Simulation summary

ZrNiB4 (space group Cmmm); PET-OMat-S (machine-learned potential); heat of formation: -0.58 eV/atom
ScPt6Zn (space group P4/mmm); LDA; heat of formation: -0.72 eV/atom
Co₃Ag₂Ni (space group C2/m); PET-OMat-S (machine-learned potential); heat of formation: 0.32 eV/atom
InGaAl3Sb5 (space group R3m); r2SCAN; heat of formation: -0.24 eV/atom
Mo₂TiSi₃ (space group Amm2); HSE06; heat of formation: -0.44 eV/atom
Al₂Ga₂SnSb₂Te (space group C2); PET-OMAD-S (machine-learned potential); heat of formation: -0.11 eV/atom
MnTiF₆ (space group R3̄); HSE06; heat of formation: -3.39 eV/atom
ZrNb3C3 (space group R3m); r2SCAN; heat of formation: -0.68 eV/atom
NbCu₃ (space group P4/nmm); r2SCAN; heat of formation: 0.04 eV/atom
CsB₂NbO₆ (space group R3̄m); r2SCAN; heat of formation: -2.69 eV/atom
BaCuSbSe₃ (space group P2₁/m); vdW-DF3-opt1 (remark: doubtful: it includes the strain energy of another functional's geometry); heat of formation: -0.84 eV/atom
TiMoRuPt (space group Ama2); SG4; heat of formation: -0.33 eV/atom
SrMgCuSi₂ (space group I4̄m2); SG4; heat of formation: -0.35 eV/atom
vacancy-ordered double perovskite Cs2TeCl6 (space group Fm-3m); r2SCAN; heat of formation: -1.52 eV/atom
InGa4AsSb4 (space group R3m); AM05 (remark: doubtful: it includes the strain energy of another functional's geometry); heat of formation: -0.13 eV/atom
YLuTa₂O₈ (space group C2); AM05 (remark: doubtful: it includes the strain energy of another functional's geometry); heat of formation: -3.32 eV/atom
ZnAl₃ (space group Cmmm); HSE06; heat of formation: 0.02 eV/atom
InAl₂PBi₂ (space group P3m1); r2SCAN; heat of formation: -0.07 eV/atom
Na₄SrAs₂ (space group R3̄m); MACE-MPA-0 (machine-learned potential); heat of formation: -0.57 eV/atom
Ti₂TaMo₃ (space group Cmm2); r2SCAN; heat of formation: -0.04 eV/atom
Ba₄Sr₆PdPt (space group C2/m); r2SCAN; heat of formation: -0.30 eV/atom
CsNbI6 (space group R-3m); PBEsol; heat of formation: -0.90 eV/atom
Ti₂Mo (space group I4/mmm); r2SCAN+SOC; heat of formation: -0.05 eV/atom
ordered CsBr₀.₇₅I₀.₂₅ (space group Cmmm); BEEF-vdW; heat of formation: -1.95 eV/atom
PbGeP2 (space group I-42d); MS0; heat of formation: 0.16 eV/atom
CaAgCuSi₂ (space group I4̄m2); r2SCAN-L; heat of formation: -0.28 eV/atom
MgRhAl (space group P6̄2m); optB88-vdW (remark: doubtful: it includes the strain energy of another functional's geometry); heat of formation: -0.59 eV/atom
Cu₄Ni (space group C2/m); PBEsol (remark: doubtful: it relaxed to a cell whose proportions differ from the given one's by over 8%); heat of formation: 0.01 eV/atom
CuAsSe (space group P3̄m1); r2SCAN+D3(BJ); heat of formation: -0.09 eV/atom
Ba2Pd2Si3Ge3 (space group C2); HSE06; heat of formation: -0.56 eV/atom
LiMgSeI (space group R3m); r2SCAN; heat of formation: -1.45 eV/atom
NaTlBa₂Br₆ (space group R3); r2SCAN-L; heat of formation: -2.06 eV/atom